DFT results

formula	system	method	remark	⁶⁷Zn nuclear quadrupole coupling constant C_Q (mean absolute value, 8 sites with Zn in that position) [MHz]	unsigned ⁶⁷Zn QCC (C_Q), min. over 8 Zn sites [MHz]	greatest magnitude of C_Q = e²qQ/h for ⁶⁷Zn among 8 sites where the species is Zn [MHz]	1σ width of the distribution of zinc-67 quadrupolar coupling (C_Q) magnitudes over 8 Zn sites [MHz]
a-InGaZnO (In:Ga:Zn = 3:1:1)	metal with a share of the trapped electrons at interstitial H (charge -1; with two electrons trapped on metals)	HSE06 on r2SCAN geometries	such values missed their lab check; a learned potential made the glass; most sites may ionize in a larger cell; some sites aren't minima in HSE06; some sites include a lasting rearrangement of the glass; most sites are probably less stable than at charge +1	21.5	10.7	34.1	8.1